{"formula": "BiInPd3Ni", "sg": "P3m1, no. 156", "xc": "OFR2", "N(E) within ~0.2 eV of EF [states/eV per atom]": 0.576}
{"formula": "Ru2V3", "sg": "P4/mmm, no. 123", "xc": "MVS", "N(E) within ~0.2 eV of EF [states/eV per atom]": 1.111}